First-principles data

Meep, on r²SCAN with the gap of HSE06 run on SrBi2Ta2O9 (I4/mmm) finished: efficiency of a flat lens's zone at 532 nm = 46.3 %
r²SCAN run on ScIrGe (Pnma), (201) surface finished: work function = 3.95 eV
Boltzmann equation in r²SCAN+U run on INaNiO6 (P312, #149) finished: share of the lattice thermal conductivity that is tunnelling between modes at 300 K by the Boltzmann equation in r2SCAN+U = 1.29 %, ratio of the best direction's lattice thermal conductivity to the worst's at 300 K by the Boltzmann equation in r2SCAN+U = 11.82, lattice thermal conductivity in its worst direction at 300 K by the Boltzmann equation in r2SCAN+U = 1.59 W/(m K), mean width of the phonons, as a share of their frequency, at 300 K by the Boltzmann equation in r2SCAN+U = 1.07 %, mean lattice thermal conductivity at 300 K by the Boltzmann equation in r2SCAN+U = 13.02 W/(m K)
r²SCAN run on sulvanite-type copper tantalum sulfide finished: density = 5.01 g/cm³, energy above competing phases = -64 meV/atom, cohesive energy = 4.65 eV/atom